Computed values

1. LiH₂AsO₄ (space group Pna2₁), (110) surface plane: r2SCAN meta-GGA ionization energy 7.41 eV
2. Rb₂LiAsO₄ (space group Cmc2₁), (010) surface plane: r2SCAN meta-GGA ionization energy 4.42 eV
3. Na₂Pb₂Ge₂O₇ (space group P3̄), (0001) surface plane: r2SCAN meta-GGA ionization energy 5.13 eV
4. BaSiO3 (space group P-1), (001) surface: r2SCAN meta-GGA ionization energy 5.32 eV
5. C₄S₂F₁₂ (space group P2₁/c), (100) surface plane: r2SCAN+D4 ionization energy 8.25 eV
6. K₃Cu₃P₂ (space group R3̄m), (0001) surface plane: r2SCAN meta-GGA ionization energy 2.01 eV
7. RbInBr₂ (space group R3̄m), (101̄4) surface plane: r2SCAN+rVV10 ionization energy 5.00 eV
8. AuAsO₄ (space group C2/c), (111̄) surface plane: r2SCAN meta-GGA ionization energy 7.88 eV
9. Cs2TlAgF6 (space group Fm-3m), (110) surface: r2SCAN+rVV10 ionization energy 6.03 eV
10. Al₂SbP (space group I4̄2d), (110) surface plane: r2SCAN+rVV10 ionization energy 5.50 eV
11. reidite (ZrSiO₄) (space group I4₁/a), (001) surface plane: r2SCAN meta-GGA ionization energy 7.71 eV
12. Li2SnS3 (space group C2/c), (13-3) surface: r2SCAN meta-GGA ionization energy 6.13 eV
13. Zn₅TeSe₄ (space group R3m), (112̄0) surface plane: r2SCAN+rVV10 ionization energy 5.61 eV
14. Mg6SeS5 (space group C2/m), (131) surface: r2SCAN meta-GGA ionization energy 5.72 eV
15. Cs₃Bi (space group Fm3̄m), (111) surface plane: r2SCAN meta-GGA ionization energy 1.65 eV; vs observed: Cs3Bi (phase not stated): ionisation energy = 2 eV (sum of gap and electron affinity)
16. CdZn₂Te₃ (space group Cc), (010) surface plane: r2SCAN+rVV10 ionization energy 5.42 eV
17. KSrBr₃ (space group R3̄), (0001) surface plane: r2SCAN+rVV10 ionization energy 8.00 eV
18. CaRuO₄ (space group Pbcn), (111) surface plane: r2SCAN meta-GGA ionization energy 5.88 eV
19. Li₂TeS₃ (space group P2₁/c), (100) surface plane: r2SCAN+rVV10 ionization energy 5.64 eV
20. rock-salt ScN (space group Fm-3m), (100) surface: r2SCAN meta-GGA ionization energy 3.69 eV
21. SeI₃ (space group C2/m), (201) surface plane: r2SCAN+rVV10 ionization energy 6.03 eV
22. TiP₂S₆ (space group Fdd2), (110) surface plane: r2SCAN+rVV10 ionization energy 6.19 eV
23. Li₂CaI₄ (space group C2/m), (100) surface plane: r2SCAN+rVV10 ionization energy 7.06 eV
24. HgCd2Se2S (space group Cmc21), (110) surface: r2SCAN+rVV10 ionization energy 5.96 eV